DFT results

We ran r2SCAN ΔSCF on a Ga atom (neighbours O at 1.83, 1.85 and 1.87 Å; H at 1.61 Å; nearest metal Zn at 2.87 Å; 1.61 Å from the defect) at an O vacancy holding two H (charge 0; as two H on metals; the missing O was bonded to 2 Ga and 1 Zn; nearest metals Zn at 1.9 Å, Ga at 1.9 Å, Ga at 2.1 Å, Ga at 3.0 Å and Ga at 3.1 Å) in a-In–Ga–Zn–O with cation ratio In:Ga:Zn = 1:1:4 (remark: not checked against measurements; a learned potential made the glass; includes a lasting rearrangement of the glass) and found that its Ga 2p core-level binding energy shift relative to the Ga average in the defect-free film is 0.10 eV.
When an O atom (bonded to 1 Si at 1.59 Å and 1 Ga at 1.82 Å with an angle of 157°; 1.0 Å into the β-Ga2O3 from the interface) in a stack of amorphous SiO2 on β-Ga2O3(010) is calculated with r2SCAN ΔSCF on HSE06 geometries (remark: atoms' shifts narrowly missed their lab check; one small model of the interface), the E$_{B}$(O 1s) − mean E$_{B}$(O 1s, β-Ga$_{2}$O$_{3}$ interior) is -0.83 eV.
We ran r2SCAN on S at the Ir Σ3 (111)[1$\bar{1}$0] symmetric tilt GB (fcc) (area per solute atom of 0.77 nm²) (remark: only its sign was checked against measurements) and found that its Δ(2γ_int) per solute atom in the Rice-Wang model, solute at its most stable site on either fracture surface (negative = embrittling) is -4.80 eV and its work of separation with solute minus that without, per area (solute at the most stable site of either fracture surface) is -1.00 J m-2.
When a Ga atom (neighbours O at 1.89, 1.98, 2.06 and 2.18 Å; H at 1.65 Å; nearest metal Zn at 2.81 Å; 1.65 Å from the defect) at interstitial H (charge -1; as H on metal; nearest metals Ga at 1.6 Å, Zn at 2.0 Å, Ga at 2.6 Å, Ga at 2.9 Å and Ga at 3.0 Å) in a-In–Ga–Zn–O with cation ratio In:Ga:Zn = 1:3:2 is calculated with r2SCAN (remark: not checked against measurements; a learned potential made the glass; usually not the lowest form at this charge; without the cell's charged background, about 0.2 eV higher per unit of positive charge; with the core hole its sign may differ), the initial-state Ga 1s core-level shift (CLS) from the mean Ga binding energy in the defect-free film is 0.11 eV and the initial-state gallium 1s core-electron binding energy minus that of the same atom without the defect is -0.02 eV.
When the reaction Si-N + H2 → Si-H + H-N of one molecule with one Si-N bond in a-Si$_{3}$N$_{4}$ (local geometry of one site picked for low-energy transition and final states: 1.66 Å bond from the attacked Si (4 N ligands) to the leaving N (bound to 2 Si, 113° apart)) is calculated with transition-state theory on r2SCAN+rVV10 (remark: not checked against measurements; a learned potential made the glass; may be several orders of magnitude too high; the attacked bond doesn't fully break; no tunnelling or back reaction), the log10 of the rate constant in s⁻¹ from the pre-reaction complex at 25 °C is 11.7 and the log10 per-bond rate (s⁻¹, equilibrated with 1 bar of gas, 25 °C) is -24.9.
When the ligand transfer O* + SiF4 → O-SiF3* + F*, which hands F to a top Ga atom (originally bonded to 3 O) on pristine β-Ga$_{2}$O$_{3}$(010) (A = 1.37 nm² per surface cell) is calculated with HSE06-D3(BJ)//r2SCAN+rVV10 (remark: not checked against measurements; a higher saddle may lie on the way; the saddle covers only a later part of the step; the saddle covers only part of the step; the surface is metastable, as it has a lower form), the activation energy of the reverse reaction is 0.27 eV.
When N$_\text{i}$ diffusion in anatase titanium dioxide [#141] (path: the lowest for long-range travel, charge +3) is calculated with HSE06 (remark: not checked against measurements), the migration barrier is 1.73 eV, the activation volume for migration (positive when the barrier increases with pressure) is -0.2 Å3, the ∂E$_{m}$/∂ε$_{biax}$ in the (001) plane, tensile strain positive is 49 meV/%, the lowest (signed) strain coefficient of the migration energy among orientations, under uniaxial tension along [100] is 8 meV/% and the upper limit over orientations of the slope of hopping barrier versus tensile strain, uniaxial loading along [100] is 31 meV/%.
We ran r2SCAN+rVV10//rev-vdW-DF2 on cyclo[C(CH$_{2}$CH$_{3}$)(O)CCCHCHCH]_ad → CH$_{3}$CH$_{2}$C(O)CCCHCHCH_ad on the (321) surface of Mo (remark: the same calculation in rev-vdW-DF2 missed its lab check) and found that its forward activation barrier from the adsorbed reactant is 0.45 eV.
We ran RPBE//rev-vdW-DF2 on the AlI$_{3}$/NiAl(110) adsorption system (Al/Ni-terminated, 12.8 Al/nm² preadsorbed) (lateral cell area: 0.94 nm²) (remark: the same calculation in rev-vdW-DF2 missed its lab check on clean surfaces) and found that its adsorption energy (negative values indicate binding) is -0.93 eV.
When Mo substituting for Si at the coincidence interface of tetragonal MoSi2(110) with bcc Ta(110) (one antisite defect in every 1.06 nm², 3:7 surface cells coincident, 24.7° twist, Ta lattice strained by 1.4% and -3.1%) is calculated with r2SCAN (remark: not checked against measurements; an idealized interface, with no sites tried inside the Ta), the E$_{seg}$,min (from a substitutional site in bulk MoSi$_{2}$, negative if bound) is -2.05 eV.
We ran a collision-limit estimate on CCSD(T)//PBE0-D3(BJ) on the gas-phase reaction VEtCl3 → VCl3 + Et (remark: not checked against measurements; the program warned about an electronic state) and found that its log₁₀ of the upper-bound high-pressure-limit rate coefficient in s⁻¹ at 200 °C is -2.4, its log₁₀ of the upper-bound high-pressure-limit rate coefficient in s⁻¹ at 300 °C is 1.4 and its log₁₀ of the upper-bound high-pressure-limit rate coefficient in s⁻¹ at 400 °C is 4.0.
We ran r2SCAN+rVV10 on a 5-layer stack of MoS2 in AbA CaC AcA CaC AcA stacking (bottom-up stacking notation, uppercase anions) and found that its interplanar spacing across the van der Waals gap between layers 1 and 2 from the bottom is 3.097 Å, its interplanar spacing across the van der Waals gap between layers 2 and 3 from the bottom is 3.108 Å, its interplanar spacing across the van der Waals gap between layers 3 and 4 from the bottom is 3.107 Å and its interplanar spacing across the van der Waals gap between layers 4 and 5 from the bottom is 3.115 Å.
We ran r2SCAN on B on C's site at the Si core of the Frank partial of vacancy type in SiC [P63mc] (4H polytype, Burgers vector 1/4[0001], line along ⟨11-20⟩, fault plane (0001), lowest core structure found, one defect per 12.3 Å of line) (remark: this method missed its lab check in Si) and found that its binding energy to the dislocation (positive = attractive) at a Fermi level 0.57 eV above the VBM is 1.25 eV and its binding energy to the dislocation (positive = attractive) at a Fermi level 1.74 eV above the VBM is 1.16 eV.
We ran r2SCAN on interstitial O in a non-crystalline In-Ga-Zn mixed oxide (In:Ga:Zn = 4:2:3 by moles of metal) (site optimized at q = 0 to a peroxide unit, with In neighbors 2.11 and 2.29 Å from one O and 2.17 and 2.21 Å from the other) (remark: a learned potential made the glass; not checked against measurements, and a related check on crystals missed; a single hole may be bound too weakly; one site in one model) and found that its transition level ε(0/-) measured down from the CBM is 0.28 eV, its transition level ε(-/2-) measured down from the CBM is 0.45 eV, its transition level ε(0/-) measured from the VBM is 0.84 eV and its transition level ε(-/2-) measured from the VBM is 0.68 eV.
When an O atom (bonded to 2 In and 1 Zn; 2.72 Å from the defect) at interstitial H (charge -1; as H on metal; nearest metals Zn at 1.7 Å, Ga at 1.9 Å, In at 3.0 Å, In at 3.3 Å and Zn at 3.4 Å) in amorphous InGaZnO$_{4}$ is calculated with r2SCAN (remark: such values missed their lab check; a learned potential made the glass; usually not the lowest form at this charge), the electric quadrupole coupling constant C_Q of the O-17 nucleus is 4.54 MHz and the asymmetry parameter η of the electric field gradient tensor is 0.55.
When Rh on Mg's site in MgO [Fm-3m] is calculated with HSE06, the shortest Rh–O bond length, q = -1 is 2.28 Å and the Rh displacement from the ideal lattice site, charge state -1 is 0.00 Å.
We ran transition-state theory on optB88-vdW//r2SCAN+rVV10 on the reaction aniline → NHPh* + H* (by N-H scission, opening one of the surface's Si-O bonds) on amorphous SiO$_{2}$ surface with 4.1 F atoms per nm² (A = 1.45 nm², P = 10 Pa) (remark: r2SCAN+rVV10 missed its lab check on sticking probabilities; one patch of a glass that a learned potential made; the product can fall back, so it assumes a further step that takes 1 s; the slab has a lower form; with estimated vibrations) and found that its log₁₀ of the net reaction rate per surface site (s⁻¹) at 150 °C, side reactions ignored is -9.1, its log₁₀ of the net reaction rate per surface site (s⁻¹) at 250 °C, side reactions ignored is -10.0, its log₁₀ of the net reaction rate per surface site (s⁻¹) at 350 °C, side reactions ignored is -10.7 and its log₁₀ of the net reaction rate per surface site (s⁻¹) at 450 °C, side reactions ignored is -11.2.
When an N atom (in C6H18HfN3; bonded to 2 C and Hf; one of 2 alike) of the adsorbed product of the step N-H* + Hf(NMe2)4 → N-Hf(NMe2)3* + HNMe2 on aminated (001) surface of monoclinic HfO$_{2}$ with 3.8 bridging NH$_{2}$ and 3.8 bridging OH groups per nm² (adsorption density 0.95 nm⁻²) is calculated with PBEsol ΔSCF on r2SCAN+rVV10 geometries (remark: its lab check passed, but had no case like this; the surface is metastable, as it has a lower form; the product may have lower forms), the N 1s core-level binding energy (CLBE, from the surface's pre-adsorption vacuum level, aligned to one measured peak) is 401.99 eV.
When the clean Ni(100) surface after uptake of 1.0 S atoms/nm² (A = 0.96 nm² per surface cell) is calculated with RPBE//r2SCAN+rVV10 (remark: r2SCAN+rVV10 missed its lab check on level shifts), the work function Φ is 4.86 eV and the work-function difference, modified minus unmodified surface is 0.08 eV.
We ran r2SCAN on an O atom (bonded to 2 In, 1 Ga and 1 Zn; 3.62 Å from the defect) at an O vacancy holding two H (charge 0; as two H on metals; the missing O was bonded to 2 In, 1 Ga and 1 Zn; nearest metals In at 1.8 Å, Ga at 2.1 Å, Zn at 2.4 Å, In at 2.4 Å and In at 3.4 Å) in a-In–Ga–Zn–O with cation ratio In:Ga:Zn = 2:3:1 (remark: not checked against measurements; a learned potential made the glass; with the core hole its sign may differ) and found that its initial-state O 1s core-level shift (CLS) from the mean O binding energy in the defect-free film is 0.37 eV and its initial-state oxygen 1s core-electron binding energy minus that of the same atom without the defect is 0.03 eV.
When Hf on the Ge site in quartz-type germanium dioxide (global-minimum configuration found for each charge state) is calculated with HSE06 (remark: the supercell may bias an open shell's anisotropy; not checked against measurements), the linear strain dependence of the formation energy under in-plane biaxial tension on (001), defect charge +1, Fermi level pinned at the valence band edge is -43 meV/%, the strain derivative of the defect formation energy for uniaxial stress along [100] (tensile strain positive), charge state +1, E$_{F}$ at the VBM, minimum over defect orientations is -36 meV/% and the maximum strain derivative of the defect formation energy over orientations, uniaxial tension along [100], charge state +1, Fermi level at the VBM is 18 meV/%.
When a surface W atom (bonded to 2 H and 10 W; 0.1 Å above the adsorbate-free surface's top heavy atom) beside intact adsorbed H2 on bare W(110) (coverage 0.88 per nm²) is calculated with r2SCAN ΔSCF on r2SCAN+rVV10 geometries (remark: its lab check passed, but had no case like this; partly dissociated, with a bond stretched by over 18%; at best metastable, as a reacted form is lower), the W 4f7/2 core-level binding energy (CLBE, Fermi-level reference, aligned to one measured peak) is 30.98 eV, the W 4f7/2 CLS relative to the substrate component is -0.41 eV, the initial-state term of ΔE$_{B}$(W 4f7/2) relative to the substrate line is -0.31 eV and the final-state term of ΔE$_{B}$(W 4f7/2) relative to the substrate peak is -0.10 eV.
When Si on Zn's site in wurtzite ZnO [P63mc] (charge +2, no free-carrier scattering, averaged over directions) is calculated with r2SCAN + T-matrix and Boltzmann transport (remark: this method missed its lab check on dopants that give free carriers; the defect's scattering is probably a little low), the n$_{defect}$ for a 10% reduction in κ$_{L}$ at 300 K is 2.2e+19 cm^-3 and the n$_{defect}$ for a 50% reduction in κ$_{L}$ at 300 K is 3.2e+20 cm^-3.
We ran DLPNO-CCSD(T)/CBS//B3LYP-D4 plus ωB97M-V/SMD solvation on the solution-phase reaction Cl$_{2}$ + Ga(OH)$_{2}$(AsH$_{2}$)(H$_{2}$O) → AsH$_{2}$Cl + GaCl(OH)$_{2}$(H$_{2}$O) (solvent: water) (un-ionized molecules at 1 M in pure water, without explicit solvation) (remark: checked against only a few measurements) and found that its ΔG$_{rxn}$ at 25 °C is -276.3 kJ mol⁻¹.
When a single Ru adatom at a square-microfacet (A-type) step on Ru(0001) with Cu occupying every third site along its edge is calculated with PBEsol (remark: the added element's arrangement is assumed), the ΔE(terrace → step foot) is -1.109 eV.
When the polar dissociation of an isolated PtBr$_{4}$ molecule to PtBr$_{3}$⁺ and Br⁻ by electron impact is calculated with B2GP-PLYP-D3(BJ)//ωB97X-D3(BJ) (remark: not checked against measurements; a ground state's spin is unsure), the thermochemical threshold at 0 K is 8.02 eV.
We ran HSE06 on interstitial H near the interface of Si4O5N2 on Si(001) (0.9 Å into the Si from interface 2, bonded to 1 N at charge +1, bonded to 1 Si at charge -1) (remark: one site in one model; its depth differs with its charge; this method missed its lab check) and found that its effective U for charge state 0 is -0.67 eV.
We ran r2SCAN on Al on the In site in bixbyite indium oxide (global-minimum configuration found for each charge state) (remark: the supercell may bias an open shell's anisotropy; not checked against measurements) and found that its (dE_f/dε_∥)_min over orientations, (001) biaxial strain, tension positive, q = +1, E$_{F}$ = E$_{VBM}$ is 96 meV/%, its max. slope of formation energy vs. (001) biaxial tensile strain across orientational variants of the defect, q = +1, E$_{F}$ = VBM is 127 meV/%, its strain derivative of the defect formation energy for uniaxial stress along [110] (tensile strain positive), charge state +1, E$_{F}$ at the VBM, minimum over defect orientations is 17 meV/% and its maximum strain derivative of the defect formation energy over orientations, uniaxial tension along [110], charge state +1, Fermi level at the VBM is 69 meV/%.
When the surface step Al(CH$_{3}$)$_{2}$Cl* + TiCl$_{4}$* → Al(CH$_{3}$)$_{2}$Cl$_{2}$* + TiCl$_{3}$* on the aluminum-terminated (110) face of Al$_{3}$Ti is calculated with harmonic transition-state theory on optB88-vdW//rev-vdW-DF2 (remark: the same calculation in rev-vdW-DF2 missed its lab check on barriers; an adsorbate has partly split; close to its periodic image, so may depend on the cell's size), the log10(k$_{f}$/s⁻¹) at 200 °C, per site at unit coverages is 1.5, the log10(k$_{f}$/s⁻¹) at 300 °C, per site at unit coverages is 3.4 and the log10(k$_{f}$/s⁻¹) at 400 °C, per site at unit coverages is 4.7.
When germanium [#227] (under (110)[1$\bar{1}$0] shear, all other stress components relaxed) is calculated with RPBE (remark: not checked against measurements), the engineering shear strain γ at the ideal shear strength is 28 %.
When F$_\text{i}$ diffusion in wurtzite gallium nitride (path: the lowest for long-range travel along one line, charge -1) is calculated with PBEsol (remark: not checked against measurements), the migration barrier is 1.87 eV.
We ran r2SCAN+rVV10 on the etch step (*Si)2(*SiH)SiF + HF(g) → (*Si)2SiF2 + *SiH2 (HF breaking the Si-Si dimer bond) on Si(100)(2×1)-H, one H atop each dimer atom (A = 1.18 nm² per surface cell) and found that its ΔE$_{ZPE}$ for the barrier measured from the adsorbed state is -0.10 eV, its ZPE correction to E$_{TS}$ (referenced to separated reactants) is -0.03 eV, its change in zero-point energy on adsorption, before reaction is 0.07 eV and its zero-point vibrational energy correction to the reaction energy, separated reactants to product is 0.03 eV.